| crystal | space group | theory | atomic volume [Å^3/atom] |
|---|---|---|---|
| Cs2K8U5O20 | No. 139 | r2SCAN+rVV10 | 18.2 |